Simulation summary

crystal & symmetry & theory & result \\
\hline
CaZn$_2$Te$_3$ & Cc, #9 & ensemble Monte Carlo (on r²SCAN's valleys corrected by HSE06) & electron velocity roll-off from the peak field E$_p$ to 2E_p 30 %; electron peak velocity v$_{peak}$ 1.17 10⁷ cm/s; field required for 90% of maximum electron velocity 24 kV/cm; Monte Carlo electron mobility along the field 550 cm²/Vs; electron peak-velocity field 32 kV/cm; average energy per electron in an electric field of 100 kV/cm 0.457 eV \\
Mn$_2$Al & I4/mmm, #139 & r2SCAN & compression modulus 87 GPa \\